Computed values

Compound; System; Method; Remark; Result
clean (100)-oriented TiN surface; "reaction Ru(EtCp)(NC4H4) → C11H12NRu* + H* (by C-H scission, on the surface's metal atoms; Ru(EtCp)(NC4H4) = (ethylcyclopentadienyl)(pyrrolyl)ruthenium) at a full inhibitor layer of acetylacetone (enol) (bound by Hacac → C5H7O2* + ½ H2; 3.4 per nm²), 1.78 nm² cell, gas at 10 Pa"; transition-state theory on rev-vdW-DF2//r2SCAN+rVV10; "not checked against measurements; from a constrained structure, not a true saddle; its electronic state is in doubt; with estimated vibrations"; "Arrhenius activation energy of the reaction from the adsorbed state at 250 °C 4.86 eV; lg(k/s⁻¹) for the reaction starting from the adsorbed state, 250 °C -33.7"
unpassivated a-HfO₂ slab without adsorbates; "reaction [C4H9S]* + Ru(tmm)(CO)3 → [C4H9S]Ru(tmm)(CO)2* + CO (Ru(tmm)(CO)3 = tricarbonyl(trimethylenemethane)ruthenium) at a full inhibitor layer of butanethiol (bound by BuSH → C4H9S* + H*; 0.8 per nm²), 1.19 nm² cell, gas at 10 Pa"; transition-state theory on HSE06-D3(BJ)//r2SCAN+rVV10; "not checked against measurements; an unconfirmed saddle; one patch of a glass that a learned potential made; with estimated vibrations"; "Arrhenius activation energy of the reaction from the adsorbed state at 250 °C 1.83 eV; lg(k/s⁻¹) for the reaction starting from the adsorbed state, 250 °C -4.5; log10 of the backward rate constant (s⁻¹) at 250 °C 2.3; log10 of the reactive sticking coefficient at 250 °C -10.1"
SiOCH model surface of methylated a-SiO₂ (2.8 Si-CH₃/nm², 1.4 OH/nm²); "reaction O-H* + AlHMe2 → O-AlMe2* + H2 (AlHMe2 = hydridodimethylaluminium) at a full inhibitor layer of (dimethylamino)trimethylsilane (bound by SiMe3(NMe2) + H* → SiC3H9* + C2H7N; 0.7 per nm²), 1.45 nm² cell, gas at 10 Pa"; transition-state theory on r2SCAN+rVV10; "not checked against measurements; one patch of a glass that a learned potential made; the slab may have a lower form; with estimated vibrations"; "Arrhenius activation energy of the reaction from the adsorbed state at 250 °C 1.16 eV; log10 of the pre-exponential factor for the reaction from the adsorbed state in s⁻¹ at 250 °C 13.2; lg(k/s⁻¹) for the reaction starting from the adsorbed state, 250 °C 2.0; log10 of the backward rate constant (s⁻¹) at 250 °C -3.5; log10 of the reactive sticking coefficient at 250 °C -8.9"
distorted cubic TaN(100), bare; reaction MoCl5 → MoCl4* + Cl*, 1.54 nm² cell, gas at 10 Pa; transition-state theory on optB88-vdW//r2SCAN+rVV10; "r2SCAN+rVV10 missed its lab check on sticking probabilities; from a constrained structure, not a true saddle; includes a rearrangement of the surface; its electronic state is in doubt; the ideal slab's distortion is peculiar to this cell; with estimated vibrations"; "Arrhenius activation energy of the reaction from the adsorbed state at 250 °C 0.79 eV; lg(k/s⁻¹) for the reaction starting from the adsorbed state, 250 °C 5.0"
bare Cu(111) slab; "reaction Ru(tmm)(CO)3 → Ru(tmm)(CO)2* + CO* (Ru(tmm)(CO)3 = tricarbonyl(trimethylenemethane)ruthenium) at a full inhibitor layer of butyltrihydroxysilane (bound by Si(nBu)(OH)3 → SiC4H11O3* + ½ H2; 5.4 per nm²), 1.48 nm² cell, gas at 10 Pa"; transition-state theory on rev-vdW-DF2//r2SCAN+rVV10; "not checked against measurements; a surface atom is drawn up, over an unknown barrier; from a constrained structure, not a true saddle; its electronic state is in doubt; the reference layer relaxed to a lower form; with estimated vibrations"; "Arrhenius activation energy of the reaction from the adsorbed state at 250 °C 3.61 eV; lg(k/s⁻¹) for the reaction starting from the adsorbed state, 250 °C -22.2; log10 of the reactive sticking coefficient at 250 °C -38.7"
bare Ru(0001) slab; "reaction Ru(acac)3 → C15H20O6Ru* + H* (by C-H scission; Ru(acac)3 = tris(acetylacetonato)ruthenium) at a full inhibitor layer of bis(dimethylamino)dimethylsilane (bound by SiMe2(NMe2)2 → SiC6H17N2* + ½ H2; 1.9 per nm²), 1.57 nm² cell, gas at 10 Pa"; transition-state theory on rev-vdW-DF2//r2SCAN+rVV10; "not checked against measurements; with estimated vibrations"; "Arrhenius activation energy of the reaction from the adsorbed state at 250 °C 0.59 eV; lg(k/s⁻¹) for the reaction starting from the adsorbed state, 250 °C 3.3; log10 of the backward rate constant (s⁻¹) at 250 °C 5.9; log10 of the reactive sticking coefficient at 250 °C -8.3"
amorphous MoO3 with 4.1 OH per nm² (a model of molybdenum's native oxide); "reaction C4H12NSi* + H2O → C4H13NOSi + H* at a full inhibitor layer of bis(dimethylamino)dimethylsilane (bound by SiMe2(NMe2)2 + H* → SiC4H12N* + C2H7N; 2.0 per nm²), 1.46 nm² cell, gas at 10 Pa"; transition-state theory on r2SCAN+rVV10; "this method missed its lab check on layers' densities and losses; from a constrained structure, not a true saddle; one patch of a glass that a learned potential made; with estimated vibrations"; "Arrhenius activation energy of the reaction from the adsorbed state at 250 °C 0.78 eV; log10 of the pre-exponential factor for the reaction from the adsorbed state in s⁻¹ at 250 °C 15.3; lg(k/s⁻¹) for the reaction starting from the adsorbed state, 250 °C 7.8; log10 of the reactive sticking coefficient at 250 °C -6.0"
bare C54 TiSi₂(001) surface; "reaction HfCp(OMe)3 → C8H13HfO3* + H* (by C-H scission; HfCp(OMe)3 = (cyclopentadienyl)trimethoxohafnium), 1.57 nm² cell, gas at 10 Pa"; transition-state theory on optB88-vdW//r2SCAN+rVV10; "r2SCAN+rVV10 missed its lab check on sticking probabilities; other bonds change too; the slab has a lower form"; "Arrhenius activation energy of the reaction from the adsorbed state at 250 °C 0.82 eV; lg(k/s⁻¹) for the reaction starting from the adsorbed state, 250 °C 5.3; log10 of the backward rate constant (s⁻¹) at 250 °C 7.3; log10 of the reactive sticking coefficient at 250 °C 0.0"
wz-CoO(0001) with 5.7 bridging OH nm⁻², as a model of the native oxide on cobalt; "reaction [C4H9O3P]H* + Ru(EtCp)2 → [C4H9O3P]Ru(EtCp)* + EtCpH (Ru(EtCp)2 = bis(ethylcyclopentadienyl)ruthenium) at a full inhibitor layer of butylphosphonic acid (bound by BuPO3H2 → PC4H10O3* + H*; 2.8 per nm²), 1.40 nm² cell, gas at 10 Pa"; transition-state theory on rev-vdW-DF2//r2SCAN+rVV10; "not checked against measurements; an unconfirmed saddle; this method nearly closes the oxide's gap; with estimated vibrations"; "Arrhenius activation energy of the reaction from the adsorbed state at 250 °C 1.73 eV; lg(k/s⁻¹) for the reaction starting from the adsorbed state, 250 °C -3.3; log10 of the backward rate constant (s⁻¹) at 250 °C 6.7; base-10 logarithm of the per-site forward rate in s⁻¹ at 250 °C, assuming no reverse reaction -10.1"
bare Mo(110) slab; "reaction Mo(CO)6 → Mo(CO)5* + CO* at a full inhibitor layer of hexanethiol (bound by HexSH → C6H13S* + ½ H2; 5.9 per nm²), 1.54 nm² cell, gas at 10 Pa"; transition-state theory on r2SCAN+rVV10; "not checked against measurements; a structure isn't fully relaxed; from a constrained structure, not a true saddle; the inhibitors move aside, over an unknown barrier; the top may be a constrained point on the way into the layer; with estimated vibrations"; "Arrhenius activation energy of the reaction from the adsorbed state at 250 °C 4.97 eV; lg(k/s⁻¹) for the reaction starting from the adsorbed state, 250 °C -35.8; log10 of the reactive sticking coefficient at 250 °C -49.6"
bare Pt(111); "reaction [C4H10O3P]* + Ru(tmm)(CO)3 → [C4H10O3P]Ru(tmm)(CO)2* + CO (Ru(tmm)(CO)3 = tricarbonyl(trimethylenemethane)ruthenium) at a full inhibitor layer of butylphosphonic acid (bound by BuPO3H2 → PC4H10O3* + ½ H2; 4.8 per nm²), 1.67 nm² cell, gas at 10 Pa"; transition-state theory on rev-vdW-DF2//r2SCAN+rVV10; "not checked against measurements; an unconfirmed saddle; with estimated vibrations"; "Arrhenius activation energy of the reaction from the adsorbed state at 250 °C 1.64 eV; lg(k/s⁻¹) for the reaction starting from the adsorbed state, 250 °C -4.0; log10 of the backward rate constant (s⁻¹) at 250 °C 10.8; log10 of the reactive sticking coefficient at 250 °C -19.7"
bare W(110) slab; "reaction C5H14NSi* + H2 → SiMe3(NMe2) + H* at a full inhibitor layer of (dimethylamino)trimethylsilane (bound by SiMe3(NMe2) → SiC5H14N* + ½ H2; 2.0 per nm²), 1.48 nm² cell, gas at 10 Pa"; transition-state theory on rev-vdW-DF2//r2SCAN+rVV10; "r2SCAN+rVV10 missed its lab check on layers' densities and losses; the saddle may be that of another motion"; "Arrhenius activation energy of the reaction from the adsorbed state at 250 °C 0.29 eV; lg(k/s⁻¹) for the reaction starting from the adsorbed state, 250 °C 7.3; log10 of the backward rate constant (s⁻¹) at 250 °C 6.8; log10 of the reactive sticking coefficient at 250 °C -4.7"
amorphous Si₃N₄ film surface with NH₂ and NH site densities of 4.3 and 4.3 nm⁻², respectively; "reaction N-H* + Hf(NMe2)4 → N-Hf(NMe2)3* + HNMe2 (Hf(NMe2)4 = tetrakis(dimethylamido)hafnium) at a full inhibitor layer of benzoic acid (bound by PhCOOH + NH2* → C7H5O2* + NH3; 4.3 per nm²), less one molecule per cell,, 1.16 nm² cell, gas at 10 Pa"; transition-state theory on HSE06-D3(BJ)//r2SCAN+rVV10; "not checked against measurements; a higher saddle may lie on the way; its edge-sharing tetrahedra may be unusually reactive; one patch of a glass that a learned potential made; the slab has a lower form; with estimated vibrations"; "Arrhenius activation energy of the reaction from the adsorbed state at 250 °C 3.98 eV; lg(k/s⁻¹) for the reaction starting from the adsorbed state, 250 °C -29.7; log10 of the backward rate constant (s⁻¹) at 250 °C 7.8; log10 of the reactive sticking coefficient at 250 °C -42.0"
bare Co(0001) slab; "reaction HfCl4 → HfCl3* + Cl* at a full inhibitor layer of 3-hexyne (bound by hexyne → C6H9* + ½ H2; 3.4 per nm²), less one molecule per cell,, 1.47 nm² cell, gas at 10 Pa"; transition-state theory on r2SCAN+rVV10; "not checked against measurements; from a constrained structure, not a true saddle; the top may be a constrained point on the way into the layer; with estimated vibrations"; "Arrhenius activation energy of the reaction from the adsorbed state at 250 °C 0.03 eV; log10 of the pre-exponential factor for the reaction from the adsorbed state in s⁻¹ at 250 °C 12.4; lg(k/s⁻¹) for the reaction starting from the adsorbed state, 250 °C 12.1; log10 of the backward rate constant (s⁻¹) at 250 °C 9.8"
hydroxylated wz-ZnO(0001) slab with a bridging OH surface density of 5.6 nm⁻²; reaction O-H* + HfCp(NMe2)3 → O-Hf(C5H5)(NMe2)2* + HNMe2 (HfCp(NMe2)3 = (cyclopentadienyl)tris(dimethylamido)hafnium), 1.08 nm² cell, gas at 10 Pa; transition-state theory on r2SCAN+rVV10; "this method missed its lab check on sticking probabilities; a lower path may exist; a lower, reacted state exists; includes a rearrangement of the surface; other bonds change too; the adsorbed molecule has a nearly broken bond; the polar slab has an unscreened field"; "Arrhenius activation energy of the reaction from the adsorbed state at 250 °C 0.04 eV; log10 of the pre-exponential factor for the reaction from the adsorbed state in s⁻¹ at 250 °C 12.5; lg(k/s⁻¹) for the reaction starting from the adsorbed state, 250 °C 12.1"
bare NiSi(010), in the setting Pnma, whose b is the shortest axis; reaction Mo(CO)6 → Mo(CO)5* + CO*, 1.13 nm² cell, gas at 10 Pa; transition-state theory on r2SCAN+rVV10; "this method missed its lab check on sticking probabilities; a lower path may exist; the slab has a lower form"; "Arrhenius activation energy of the reaction from the adsorbed state at 250 °C 1.23 eV; log10 of the pre-exponential factor for the reaction from the adsorbed state in s⁻¹ at 250 °C 14.9; lg(k/s⁻¹) for the reaction starting from the adsorbed state, 250 °C 3.0; log10 of the backward rate constant (s⁻¹) at 250 °C -4.5; base-10 logarithm of the per-site forward rate in s⁻¹ at 250 °C, assuming no reverse reaction 1.7"